DFT results

LaNi2BiSb in P4/nmm, (100) surface, 9.1 Å film by r2SCAN meta-GGA => surface energy 0.75 J/m²
anti-rutile Ti2N, (001) slab, film thickness 7.5 Å by DFT-LDA (remark: doubtful: it includes the strain energy of another functional's geometry) => surface energy 3.15 J/m²
Pd5In2Ge in Pbam, (100) surface, 11.2 Å film by DFT (PBEsol) => surface energy 1.15 J/m²
Au5Cu in P4/mmm, (110) slab, film thickness 8.1 Å by OFR2 (remark: doubtful: it includes the strain energy of another functional's geometry) => surface energy 1.22 J/m²
La3FeGa3Ge2 in P-62m, (10-10) slab, film thickness 18.5 Å by HSE06 hybrid DFT (remark: doubtful: it includes the strain energy of another functional's geometry) => surface energy 0.89 J/m²
Rh4CoNi5 in C2/m, (100) surface, 19.1 Å film by MACE-MPA-0 (machine-learned potential) => surface energy 2.26 J/m²
Y3Bi2S in P-3m1, (11-20) slab, film thickness 8.4 Å by r2SCAN+SOC (remark: doubtful: it includes the strain energy of another functional's geometry) => surface energy 0.90 J/m²
SnSeTe in Pnma, (010) slab, film thickness 6.0 Å by MS-B86bl (remark: doubtful: it includes the strain energy of another functional's geometry) => surface energy 0.21 J/m²